First-principles data

MgAl₂TiO₆ in R3, #146, Sc on the Mg site (Sc_Mg), in the growth limit that most favours this defect; r²SCAN with HSE06 band edges (remark: further charges may be stable); E_form at the VBM (q = 0) 0.41 eV
CrON in C2/m, #12; r2SCAN; asymmetry parameter of the electric field gradient at N 0.11
TeO₂ in Fdd2, #43, C on the O site (C_O), in the growth limit that most favours this defect; r²SCAN with HSE06 band edges; E_form at the VBM (q = +3) -1.75 eV
Mg2Ir5BeB2 in P4/mbm; r2SCAN; asymmetry parameter of the electric field gradient at B 0.18
Ag3CoF7 in P1; HSE06; theoretical bandgap 1.3 eV
AuCr₃O₈ in C2/m, #12, 197Au Mössbauer resonance; r2SCAN; electric quadrupole splitting at the gold nucleus -3.27 mm/s; zz component of the Au electric-field-gradient tensor in its principal axis system -30.5 ×10²¹ V/m²; asymmetry parameter of the electric field gradient at Au 0.29
Sr₆NiCu in P3̄1c, #163; r2SCAN; average Bader volume per Sr atom 36.3 Å3; average Bader volume per Ni atom 64.2 Å3; average Bader volume per Cu atom 61.6 Å3
NaBa₃IrO₆ in R3̄c, #167; r2SCAN; zz component of the Ir electric-field-gradient tensor in its principal axis system 23.5 ×10²¹ V/m²; asymmetry parameter of the electric field gradient at Ir 0.15; Ir quadrupolar coupling magnitude 464 MHz; Ir NQR frequency ν_NQR (highest line) 233 MHz